Calculated properties

* V₃WRh₈ [#12]: SOGGA11 (remark: doubtful: it includes the strain energy of another functional's geometry) WRh₂–VRh₂ mixing energy (I4/mmm endmembers as reference) -3.290 meV/atom